DFT results

formula  symmetry  theory  remark  result
GeSbP  Pm, no. 6  r2SCAN+SOC  -  valence spin splitting 53 meV; conduction spin splitting 10 meV
YZr2N3  P-3m1  r2SCAN meta-GGA  metallic, and in good metals electrons carry most of the heat  electronic thermal conductivity by Wiedemann Franz at 300 K 38 W/(m K); bulk over shear modulus 1.47; longitudinal sound speed 8.06 km/s; transverse sound speed 4.82 km/s; mean sound speed 5.33 km/s; Debye temperature 679 K; minimum lattice thermal conductivity 1.8 W/(m K)
Ti3VNi2  Pmma, no. 51  r2SCAN meta-GGA  -  volume 14 Å³ per atom
Ba6Se5S  C2/m  r2SCAN+rVV10  -  electrons per atom (filled shells, Ba 5p) 6.0; band centre from the valence band top (filled shells, Ba 5p) -11.87 eV; electrons per atom (filled shells, Se 4p) 5.5; band centre from the valence band top (filled shells, Se 4p) -0.81 eV; electrons per atom (filled shells, S 3p) 5.5; band centre from the valence band top (filled shells, S 3p) -0.97 eV